DFT results

Within PBEsol, Au3Sn2Sb2 (C2/m) is found to have a shortest interatomic distance d_min of 2.708 Å.
Within HSE06, a (100)-oriented surface of BaAl2Sn2 (P4/nmm) (d_slab = 5.1 Å) (remark: doubtful) is found to have an electronic density of states near the Fermi level (within about 0.2 eV) of 0.301 states/eV per atom.
A substitutional P impurity at the C site in Ta3AlC2 MAX phase (1 of 16 replaced) was studied in r2SCAN+SOC, where its electronic density of states near the Fermi level (within about 0.4 eV) equals 0.223 states/eV per atom.
A (100)-oriented surface of Si7C (I-42m) (d_slab = 7.8 Å) was studied in r²SCAN, where its ⟨dNN⟩ equals 2.111 Å, its vertical distance between the film's topmost and bottommost nuclei equals 6.015 Å and its shortest interatomic distance d_min equals 1.939 Å.
A substitutional I impurity at the Te site (site 6 of 7) in Mo3VSeTe7 (P3m1) (1 of 21 replaced) was studied in r2SCAN+rVV10, where its unit-cell parameter a equals 3.540 Å, its lattice parameter c equals 27.96 Å, its average bond length at the dopant site (3 nearest neighbors) equals 2.735 Å and its relative change in volume per atom equals 0.847 %.
A substitutional Se impurity at the O site (next to 2 Ge) in GdMnGe2O7 (Cmme) (1 of 28 replaced) was studied in PBEsol, where its unit-cell parameter a equals 8.106 Å, its b lattice parameter equals 13.11 Å, its lattice parameter c equals 4.857 Å, its average bond length at the dopant site (2 nearest neighbors) equals 2.352 Å and its relative change in volume per atom equals 3.382 %.
Neutral Pd on the Te site in Pd3Te2 (R32) (Pd-rich case, periodic cell with 35 atoms) was studied in PBEsol, where its E_form equals 1.96 eV.
Within PET-OMAD-S (machine-learned potential), Zr2Cu3AgSi4 (C222) is found to have a GH of 57.06 GPa, a polycrystalline Young's modulus (Hill) of 150.9 GPa, a frequency of the highest optical mode at Γ in the computed cell of 524.5 1/cm, a formation energy referenced to the I4/mmm phases of ZrCu2Si2 and ZrAg2Si2 of 18.64 meV per atom, a polycrystalline Poisson's ratio ν (Hill average) of 0.323 and a polycrystalline longitudinal elastic wave velocity vl of 5.700 km s⁻¹.